Computed values

Compound & Symmetry & Case & Theory & Remark & Phonon mean free path at 50% cumulative thermal conductivity [nm] \\
\hline
IGZO & R3m, no. 160 & P-on-Zn substitution (P_Zn), ordered model, charge +3, no free-carrier scattering, 1e20 defects/cm³, 300 K, relaxation-time approximation & r2SCAN + T-matrix and Boltzmann transport & this method missed its lab check on dopants that give free carriers; the defect's scattering is probably a little low; the real, disordered material conducts heat much less well & 270 \\